Simulation summary

With r²SCAN, we obtain for PtV2C in R-3m a d_NN(V–C) of 1.99 Å and a d_NN(V–Pt) of 2.74 Å.
With r²SCAN, we obtain for La2NSe in R3m a d_NN(La–N) of 2.58 Å and a d_NN(La–Se) of 3.08 Å.
With r²SCAN, we obtain for V4FeNi5 in P4/mmm a minimum Fe–Fe interatomic distance of 2.50 Å, a minimum Ni–Ni interatomic distance of 2.50 Å and a minimum V–V interatomic distance of 2.50 Å.
With r²SCAN+rVV10, we obtain for TlFr2Br3 in C2/m a d_NN(Tl–Br) of 3.36 Å and a d_NN(Fr–Br) of 3.55 Å.
With r²SCAN, we obtain for ZnAu6Cu5 in Immm a d_NN(Cu–Au) of 2.68 Å and a d_NN(Au–Zn) of 2.70 Å.
Calculations on YCo4As2 in P42/mnm with r²SCAN yield a d_NN(Co–As) of 2.39 Å and a d_NN(Y–As) of 2.89 Å.
Calculations on Na2TlCO7P in P21/m with r²SCAN yield a d_NN(C–O) of 1.25 Å, a d_NN(P–O) of 1.53 Å, a d_NN(Tl–O) of 2.21 Å and a d_NN(Na–O) of 2.26 Å.
With r²SCAN, we obtain for BiAu4Ag in P6/mmm a minimum Au–Au interatomic distance of 2.77 Å and a d_NN(Ag–Bi) of 2.97 Å.
Calculations on TmHo2TbN4 in P2/m with r²SCAN yield a d_NN(Ho–N) of 2.42 Å, a d_NN(Tm–N) of 2.42 Å and a d_NN(Tb–N) of 2.44 Å.
With r²SCAN, we obtain for LaY4Ag in P4/mmm a d_NN(Y–Ag) of 3.17 Å, a minimum Y–Y interatomic distance of 3.58 Å and a d_NN(La–Y) of 3.63 Å.
Calculations on BiInSc6 in P4/mmm with r²SCAN yield a d_NN(Sc–In) of 3.18 Å, a minimum Sc–Sc interatomic distance of 3.18 Å and a d_NN(Sc–Bi) of 3.22 Å.
Calculations on AsSe2 in C2/m with r²SCAN+rVV10 yield a minimum Se–Se interatomic distance of 2.36 Å and a d_NN(As–Se) of 2.39 Å.
Calculations on C10H18N4O2 in P21212 with r²SCAN+rVV10 yield a d_NN(H–N) of 1.02 Å, a d_NN(C–H) of 1.09 Å and a d_NN(C–O) of 1.23 Å.
Calculations on AlGaCu2Y in Imm2 with r²SCAN yield a d_NN(Cu–Ga) of 2.36 Å, a d_NN(Cu–Al) of 2.42 Å, a minimum Cu–Cu interatomic distance of 2.48 Å and a d_NN(Y–Ga) of 3.07 Å.
With r²SCAN, we obtain for ZnCu3Pt in C2/m a minimum Cu–Cu interatomic distance of 2.51 Å and a d_NN(Pt–Zn) of 2.59 Å.
Calculations on Ga6CaTe10 in C2 with r²SCAN+rVV10 yield a d_NN(Ga–Te) of 2.56 Å and a d_NN(Ca–Te) of 3.20 Å.
With r²SCAN, we obtain for NiYAs in P63/mmc a d_NN(Ni–As) of 2.33 Å, a d_NN(Y–Ni) of 2.96 Å and a d_NN(Y–As) of 2.99 Å.
With r²SCAN, we obtain for Sn2Co2Ba in C2/c a d_NN(Co–Sn) of 2.54 Å and a d_NN(Ba–Co) of 3.48 Å.
Calculations on Ba3Ag4Sn4 in Immm with r²SCAN yield a d_NN(Ag–Sn) of 2.77 Å and a d_NN(Ba–Ag) of 3.65 Å.
Calculations on In5LaBa4 in P4/mmm with r²SCAN yield a minimum In–In interatomic distance of 3.41 Å, a d_NN(La–In) of 3.42 Å and a d_NN(Ba–In) of 3.66 Å.
With r²SCAN, we obtain for Pd3Ag3LiO8 in C2/m a d_NN(Pd–O) of 2.00 Å, a d_NN(Li–O) of 2.06 Å and a d_NN(Ag–O) of 2.07 Å.
Calculations on SnInPt2Sr in P21/m with r²SCAN yield a d_NN(Pt–Sn) of 2.63 Å, a d_NN(Pt–In) of 2.73 Å and a d_NN(Sr–Pt) of 3.12 Å.
With r²SCAN, we obtain for MgTi3Ir4 in R-3m a d_NN(Ti–Ir) of 2.61 Å and a d_NN(Mg–Ir) of 2.71 Å.
With r²SCAN, we obtain for ZnAuRhHf in I-4m2 a d_NN(Hf–Au) of 2.81 Å, a d_NN(Hf–Rh) of 2.81 Å and a d_NN(Rh–Zn) of 2.81 Å.